Computed values

low-density amorphous InGaZnO<sub>4</sub> (5.24 g/cm³), Zn atom (bonded to 4 O; to 5 O without the defect; 2.47 Å from the defect) at an O vacancy (charge 0; the missing O was bonded to 2 In and 2 Zn; nearest metals In at 2.1 Å, In at 2.1 Å, Zn at 2.5 Å, Zn at 2.6 Å and Ga at 3.7 Å) by DFT (r2SCAN) (remark: such values missed their lab check; a learned potential made the glass; includes a lasting rearrangement of the glass) => nuclear quadrupole coupling constant C_Q of ⁶⁷Zn 21.4 MHz, EFG tensor asymmetry 0.34